rSCAN gives Sc2VAsO8 (Amm2) (+2.25% biaxial strain in the (001) plane) an onset of strong absorption (10 per μm) of 4.178 eV, a reflectance at 589 nm of 12.35 %, a refractive index at 589 nm of 2.084, an extinction coefficient at 589 nm of 0.000, a refractive index at 193 nm of 2.072 and an extinction coefficient at 193 nm of 1.038.
r2SCAN predicts that nickel tin phosphide (NiSn₂P₃) (Cm) has a density of 4.955 g/cm³, a mean distance to the nearest neighbour of 2.339 Å, a lattice constant a of 6.779 Å, a lattice constant b of 11.73 Å, a lattice constant c of 6.936 Å and a β of the conventional cell of 109.0 °.